At the ωB97M-V/SMD//B3LYP-D4 level, the second intermediate in the aqueous cleavage of the Si-Si bond of Si(OH)-Si at a corner of a ten-atom cage cut from silicon and capped with H, as on a (111) face (a cluster model of silicon) by water (helped by H3PO4) (3 further explicit waters, etchant at 1 mol/L, associative path; at this point: with the bond broken and a new group on the center) shows an intrinsic atomic orbital charge on the central Si of 1.11 e and an intrinsic atomic orbital charge on the leaving Si of -0.28 e.